Computed values

W_Zn + H near the interface of amorphous Al₂O₃ on amorphous InGaZn₄O₇, 2.7 Å into the a-InGaZn₄O₇ from interface 1 / DFT-r2SCAN (remark: one site in one model; shallow levels aren't counted; includes a wider rearrangement of the stack) / stable charge q between the valence and conduction band edges of a-InGaZn₄O₇ 5 e